Al<sub>2</sub>CuRu (space group P4/mmm); r2SCAN; elastic constant C13: 121.5 GPa; elastic constant C33: 263.8 GPa; elastic constant C44: 113.5 GPa; Poisson's ratio (Hill average): 0.263; longitudinal speed of sound in a polycrystal: 6.623 km/s; transverse speed of sound in a polycrystal: 3.754 km/s
C<sub>4</sub>HfNb<sub>3</sub> (space group Pm-3m); PBE; formation energy: -0.71 eV/atom